Calculated properties

harmonic transition-state theory on RPBE//rev-vdW-DF2 gives the reaction Sc(Me-amd)3* → Sc(Me-amd)2* + Me-amd* on Al/Sc-terminated Al3Sc(111) precovered with 10.3 Sc per nm² (2.03 nm² cell, Me-amd: N,N'-dimethylacetamidinate) (remark: the surface itself rearranges; the program warned about an electronic state; may be too fast, as any rise to the separated fragments isn't counted) a log10 k_fwd (s⁻¹) at 200 °C of 8.7, a log10 k_fwd (s⁻¹) at 300 °C of 9.4, a log10 k_fwd (s⁻¹) at 400 °C of 10.0 and a log10 of the reactive sticking probability at 300 °C of 0.0. ωB97M-V/SMD//B3LYP-D4 gives the wet-etch step in which aqueous OH⁻ breaks the Ge-O bond of the SiGe oxide model Ge(OH)F2-OSiH3 (explicit solvation by 3 further H2O, 1 mol dm⁻³ etchant, by an associative mechanism) (remark: this method missed its lab check) a Gibbs energy of activation at 25 °C taken as the largest increase from the reactants or any preceding minimum of 55.7 kJ mol⁻¹ and a log10 of the Eyring rate constant per bond (s⁻¹) at 25 °C and 1 M etchant of 3.0. r2SCAN+rVV10 gives the reaction Y-O + H2 → Y-H + H-O of one molecule with one Y-O bond in Y2O3 with an amorphous structure (single 2.29 Å bond screened for a low-energy TS, first shell of attacked Y: 6 O, of leaving O: 3 Y at 104° and 151° to the bond, molecule at the site but not yet reacted) (remark: a learned potential made the glass) a partial charge of the attacked yttrium from Bader analysis of 2.21 e, an atoms-in-molecules (AIM) net charge of the leaving oxygen of -1.40 e, a q_Bader(attacking H of the molecule) of -0.19 e and a q_Bader(transferred H) of 0.12 e. rev-vdW-DF2 predicts that Al(N(CH3)2)2(dmap) adsorbed on Al-terminated Ni2Al3(10-11) (dmap: 1-dimethylamino-2-propoxide) has a ZPE change on adsorption of 0.05 eV, a Δφ on adsorption at 1.93 nm² per adsorbate of -0.75 eV and a harmonic ν_max of the adsorbate of 3039 1/cm. HSE06 on r2SCAN geometries predicts that an In atom (bonded to 6 O at 2.09 to 2.45 Å) in amorphous ternary oxide containing indium and zinc in a mole ratio of 5 to 1 (defect-free, melt-quenched sample 3) (remark: such values missed their lab check, which had only other elements; a learned potential made the glass) has a C_Q(¹¹⁵In) of -331 MHz. DD-r2SCAN predicts that a nickel dopant on an indium site (Ni_In) in ZB indium phosphide (spin state with total moment 3 μB for defect charge 0 and 2 μB for defect charge -1) (remark: such values missed their lab check) has an emission FWHM at 0 K for electron capture in charge state 0 of 0.14 eV and a 0 K emission peak width (FWHM) for capture of a VBM hole by the -1 charge state of 0.13 eV. rev-vdW-DF2 on r2SCAN+rVV10 geometries predicts that the reaction Ge-Se + HCl → Ge-Cl + H-Se of one molecule with one Ge-Se bond in GeSe with an amorphous structure (one representative reaction site, 2.43 Å bond, target Ge linked to 2 Se and 1 Ge, leaving-group Se linked to 2 Ge at 104° to that bond) (remark: the same calculation in r2SCAN+rVV10 missed its lab check on reaction energies; a learned potential made the glass; the attacked bond doesn't fully break) has a ΔE_rxn (vs. free molecule + empty glass, negative = favourable) of 0.53 eV. r2SCAN molecular dynamics gives one impact of a neutral 25 eV Ar atom on fluorinated monoclinic HfO2(-111), with 18.3 F per nm², after adding 6.1 HF per nm² (normal incidence, impact parameters 1.12 Å to H (2.2 Å deep) and 0.58 Å to O (2.9 Å deep), slab at 0 K, depth measured from the topmost host atom, positive inward) (remark: the total energy wasn't well conserved; one trajectory, not a mean) a projectile kinetic energy E_k at time 36.7 fs of 24.04 eV, a projectile kinetic energy E_k at time 42.7 fs of 20.20 eV, a projectile kinetic energy E_k at time 48.3 fs of 11.90 eV, a projectile kinetic energy E_k at time 81.4 fs of 3.75 eV, a projectile kinetic energy E_k at time 158.7 fs of 1.09 eV and a projectile kinetic energy E_k at time 224.4 fs of 1.75 eV. HSE06 hybrid DFT gives an O vacancy with added NH near the interface of Al2O3 on Al0.25Ga0.75N(0001) (Al2O3/Al0.25Ga0.75N interface #1 (Ga-polar, (0001)), 0.8 Å on the amorphous Al2O3 side) (remark: one site in one model) a total spin magnetisation in charge state +1 of 1 Bohr magnetons and a maximum on-site spin moment from Hirshfeld partitioning, on N, charge state +1 of 0.61 Bohr magnetons. PBE0-D3(BJ)//ωB97X-D3(BJ) gives the gas-phase ligand exchange Co(acac)2 + SiH(CH3)3 → CoH(acac) + Si(CH3)3(OC(CH3)(CHC(CH3)(O))) (acac: acetylacetonate) (remark: not checked against measurements; the saddle lies below the separated products) an enthalpy of activation at 298 K relative to the separated reactants on the quartet path of 90.0 kJ mol⁻¹. r2SCAN meta-GGA predicts that a Ga atom (neighbours O at 1.90, 1.92, 2.06 and 2.12 Å; H at 1.60 Å; nearest metal Zn at 2.86 Å; 1.6 Å from the defect) at interstitial H (charge -1; as H on metal; nearest metals Ga at 1.6 Å, In at 2.1 Å, Zn at 2.9 Å, Zn at 3.4 Å and Zn at 3.4 Å) in non-crystalline In–Ga–Zn oxide with [In]:[Ga]:[Zn] = 1:2:1 (remark: such values missed their lab check; a learned potential made the glass; usually not the lowest form at this charge; includes a lasting rearrangement of the glass) has a gallium-71 quadrupolar coupling C_Q of 22.0 MHz and an EFG tensor asymmetry of 0.82. LAK ΔSCF on r2SCAN geometries gives an O atom (of a hydroxyl; neighbours Ga at 1.86 Å (which has 5 O), Ga at 2.02 Å (5 O); H at 1.054 Å; 1.05 Å from the defect) at an O vacancy with two H 2.1 and 4.1 Å away (charge +2; as one H on metal and a hydroxyl; the missing O was bonded to 1 In and 2 Ga; the metals nearest to the vacant site are Ga at 2.4 Å, In at 2.5 Å, Ga at 2.6 Å, In at 3.2 Å and In at 3.3 Å) in non-crystalline In–Ga–Zn oxide with [In]:[Ga]:[Zn] = 3:2:1 (remark: a learned potential made the glass; without the cell's charged background, about 0.2 eV higher per unit of positive charge) an O 1s core-level binding energy shift relative to the O average in the defect-free film of 1.09 eV. HISS gives an O vacancy near the interface of amorphous HfO2 on one-layer WSe2 (depth 6.3 Å in a-HfO2 from interface 1, 3-fold Hf-coordinated site, E_F = E_V(1L-WSe2), O2 molecule as reference) (remark: one site in one model; not checked against measurements) an E_f (q = +1) of 4.57 eV and an E_f (q = 0) of 6.78 eV. RPBE gives a Ga dangling bond (backed by two Sb and one O) near the interface of Al2O3 on Ga-terminated GaSb(001) (0.2 Å into the GaSb from interface 1, the upper cation-terminated (001) face of GaSb against Al2O3, total charge 0, reaction: Ga• + HF → Ga-F + H) (remark: one path at one site in one model; the released atom ends up bonded, not free; an end point may not be fully relaxed; the climb out of an intermediate well exceeds this barrier; a higher saddle may be missing; more than one step, with one saddle converged; the path dips below its start; the reactants have a lower arrangement; not checked against measurements) a forward barrier height of 0.83 eV. DFT-LDA predicts that the 8-formula-unit SrZrO3 perovskite supercell with 1 C substituted for Zr (unstressed, P1 symmetry, axes ordered a ≤ b ≤ c (pseudocubic)) (remark: not checked against measurements; includes local shifts around the defects) has a mean polar off-centring of zirconium along the a axis of 0.027 Å, an average polar shift of Zr in the b direction of 0.036 Å, an average polar displacement of Zr along c of 0.049 Å and a polarization P from ionic displacements and formal charges of 23.5 μC/cm2. LAK on r2SCAN geometries predicts that an O atom (bonded to 4 In; 3.99 Å from the defect) at an O vacancy (charge +2; the missing O was bonded to 3 In and 1 Zn; nearest metals In at 2.3 Å, In at 2.5 Å, In at 2.6 Å, In at 2.8 Å and Zn at 2.9 Å) in amorphous ternary oxide containing indium and zinc in a mole ratio of 2 to 1 (remark: such values missed their lab check; a learned potential made the glass; includes a lasting rearrangement of the glass) has a ¹⁷O quadrupole coupling C_Q (eQV_zz/h) of -3.01 MHz.